Computed values

compound; system; theory; remark; result
rhombohedral-stacked WS2 bilayer in the AbA BcB configuration; under a vertical pressure of 2 GPa, sites lettered from the bottom, anions in capitals; r2SCAN+rVV10; not checked against measurements; "interlayer distance between facing atomic planes 2.930 Å; out-of-plane potential difference (top minus bottom, in vacuum) -81.9 mV; rigid-layer shear mode frequency 21.9 cm-1; rigid-layer compressional mode frequency 39.0 cm-1; VB splitting at K (top two bands) 93 meV; electrostatic potential offset Δφ of the upper layer relative to the lower (averaged over atomic positions) -80.7 mV"
bilayer of α-In2Se3 (fourfold side down) in AbBcA BaAcB stacking; sites lettered from the bottom, anions in capitals; optB86b-vdW; "not checked against measurements; rough, as the gap is nearly or fully closed; a layer's own planes slip at some shifts, so it may keep its form only by symmetry; sensitive to the choice of valence shells"; interlayer distance between facing atomic planes 2.982 Å
a parallel bilayer of MoS2 in AbA BcB stacking; under a vertical pressure of 4 GPa, sites lettered from the bottom, anions in capitals; LDA; not checked against measurements; "interlayer distance between facing atomic planes 2.597 Å; out-of-plane potential difference (top minus bottom, in vacuum) -137.0 mV; rigid-layer shear mode frequency 38.5 cm-1; rigid-layer compressional mode frequency 61.0 cm-1; VB splitting at K (top two bands) 158 meV; electrostatic potential offset Δφ of the upper layer relative to the lower (averaged over atomic positions) -132.1 mV"
parallel-stacked BN bilayer with the top-layer anions directly above the bottom-layer cations; at +4% biaxial strain, sites lettered from the bottom, anions in capitals; r2SCAN+rVV10; not checked against measurements; "interlayer distance between facing atomic planes 3.294 Å; out-of-plane potential difference (top minus bottom, in vacuum) 141.6 mV; rigid-layer shear mode frequency 38.3 cm-1; rigid-layer compressional mode frequency 87.2 cm-1; electrostatic potential offset Δφ of the upper layer relative to the lower (averaged over atomic positions) 137.7 mV; interlayer electron transfer (bottom to top) -3.63 ×10¹² cm⁻²"
an antiparallel bilayer of SnS2 in AbC AcB stacking; at +2% biaxial strain, sites lettered from the bottom, anions in capitals; r2SCAN+rVV10; not checked against measurements; "interlayer distance between facing atomic planes 3.025 Å; out-of-plane potential difference (top minus bottom, in vacuum) 11.3 mV; rigid-layer shear mode frequency 19.8 cm-1; rigid-layer compressional mode frequency 32.0 cm-1; electrostatic potential offset Δφ of the upper layer relative to the lower (averaged over atomic positions) 11.4 mV; interlayer electron transfer (bottom to top) -0.44 ×10¹² cm⁻²"
AbC/AcB structure of antiparallel (AP) bilayer HfSe2; at -2% biaxial strain, sites lettered from the bottom, anions in capitals; r2SCAN+rVV10; not checked against measurements; "interlayer distance between facing atomic planes 3.203 Å; out-of-plane potential difference (top minus bottom, in vacuum) 71.1 mV; rigid-layer shear mode frequency 11.4 cm-1; rigid-layer compressional mode frequency 26.2 cm-1; electrostatic potential offset Δφ of the upper layer relative to the lower (averaged over atomic positions) 60.3 mV; interlayer electron transfer (bottom to top) -1.66 ×10¹² cm⁻²"
rhombohedral-stacked WSe2 bilayer in the AbA BcB configuration; under a vertical pressure of 8 GPa, sites lettered from the bottom, anions in capitals; optB86b-vdW; "not checked against measurements; sensitive to the choice of valence shells"; interlayer distance between facing atomic planes 2.677 Å
an antiparallel bilayer of PtSe2 in AbC AcB stacking; under a vertical pressure of 1 GPa, sites lettered from the bottom, anions in capitals; LDA; not checked against measurements; "interlayer distance between facing atomic planes 2.557 Å; out-of-plane potential difference (top minus bottom, in vacuum) 120.0 mV; rigid-layer shear mode frequency 22.7 cm-1; rigid-layer compressional mode frequency 37.3 cm-1; electrostatic potential offset Δφ of the upper layer relative to the lower (averaged over atomic positions) 104.3 mV"
parallel bilayer of ZrS2 on H-MoTe2 in AbA BcA stacking; sites lettered from the bottom, anions in capitals, strained to a common lattice; LDA; "not checked against measurements; rough, as the gap is nearly or fully closed"; "interlayer distance between facing atomic planes 2.953 Å; out-of-plane potential difference (top minus bottom, in vacuum) -479.2 mV; rigid-layer shear mode frequency 22.1 cm-1; rigid-layer compressional mode frequency 40.4 cm-1"
rhombohedral-stacked MoSe2 bilayer in the AbA BcB configuration; under a vertical pressure of 8 GPa, sites lettered from the bottom, anions in capitals; rev-vdW-DF2; "not checked against measurements; sensitive to the choice of valence shells"; interlayer distance between facing atomic planes 2.645 Å
a bilayer of WSSe (S-W-Se from the bottom) on MoSSe (Se-Mo-S from the bottom) in AbA BaB stacking; sites lettered from the bottom, anions in capitals, strained to a common lattice; optB86b-vdW; "not checked against measurements; sensitive to the choice of valence shells"; interlayer distance between facing atomic planes 3.052 Å
antiparallel bilayer of H-MoTe2 in AbA BaB stacking; sites lettered from the bottom, anions in capitals; LDA; not checked against measurements; "interlayer distance between facing atomic planes 3.280 Å; rigid-layer shear mode frequency 20.7 cm-1; rigid-layer compressional mode frequency 28.4 cm-1"
monolayer MoSSe (S-Mo-Se from bottom to top) on monolayer MoSe2 with AbA BcB stacking; sites lettered from the bottom, anions in capitals, strained to a common lattice; optB86b-vdW; "not checked against measurements; sensitive to the choice of valence shells"; interlayer distance between facing atomic planes 3.053 Å
an antiparallel bilayer of HfS2 in AbC AcB stacking; at +4% biaxial strain, sites lettered from the bottom, anions in capitals; LDA; not checked against measurements; "interlayer distance between facing atomic planes 2.906 Å; out-of-plane potential difference (top minus bottom, in vacuum) 8.3 mV; rigid-layer shear mode frequency 13.2 cm-1; rigid-layer compressional mode frequency 31.8 cm-1; electrostatic potential offset Δφ of the upper layer relative to the lower (averaged over atomic positions) 1.6 mV"
antiparallel bilayer of GaSe-type AlS on H-MoTe2 in AbA BaaB stacking; sites lettered from the bottom, anions in capitals, strained to a common lattice; r2SCAN+rVV10; not checked against measurements; "interlayer distance between facing atomic planes 3.455 Å; out-of-plane potential difference (top minus bottom, in vacuum) 60.0 mV; rigid-layer shear mode frequency 17.5 cm-1; rigid-layer compressional mode frequency 32.8 cm-1; interlayer electron transfer (bottom to top) -1.09 ×10¹² cm⁻²"
a parallel bilayer of WS2 on MoS2 in AbA BcB stacking; sites lettered from the bottom, anions in capitals, strained to a common lattice; rev-vdW-DF2; "not checked against measurements; sensitive to the choice of valence shells"; interlayer distance between facing atomic planes 3.040 Å
AcBbA BcCaB configuration of double-layer Ga2S3 (α-In2Se3 structure type, inner cations tetrahedral, outer cations octahedral); sites lettered from the bottom, anions in capitals; rev-vdW-DF2; "not checked against measurements; sensitive to the choice of valence shells"; interlayer distance between facing atomic planes 3.129 Å